compound  case  theory  remark  segregation energy from its most stable site in bulk Mo (negative if bound) (most stable site) [eV]
Sc at the Σ19 symmetric tilt GB with boundary plane (116) and tilt axis [1-10] in bcc Mo  1.63 solute atoms per nm²  RPBE  the same calculation in r2SCAN missed its lab check  -1.27